{"compound": "Co4Al13", "space_group": "No. 58", "method": "DFT-PBEsol", "ΔH_f [eV per atom]": -0.4}